## LaScCo2GeSi (No. 44)
DFT-LDA results
remark: doubtful: it includes the strain energy of another functional's geometry
formation energy referenced to the P4mm phases of La2Co2GeSi and Sc2Co2GeSi: 47.73 meV atom⁻¹